Calculated properties

Crystal; Space group; System; Method; Remark; Energy difference ΔE with respect to the R3m phase [meV atom⁻¹]
ordered In0.5Ga0.5O; Pna2_1, no. 33; -; rev-vdW-DF2; -; -44.07
CuAsSe2; I-42d, no. 122; -; DFT-PBE; doubtful: it includes the strain energy of another functional's geometry; 27.84
CdZnSe2; P-4m2; -; DFT (LDA); -; -12.16
6H-carborundum; P6_3mc, no. 186; started as P63mc (form 2); DFT-PBEsol; -; -0.16
magnesium aluminium oxide; Cmcm, no. 63; -; MACE-MPA-0 (machine-learned potential); -; 60.15
LiAgO; I4/mmm; started as I4/mmm; DFT-r2SCAN; -; -232.0
zinc germanium dinitride; P2_1/c, no. 14; -; DFT-PBE; -; -112.8
ordered Mg0.5Cd0.5Te; I-42d, no. 122; -; DFT-PBE; -; -0.09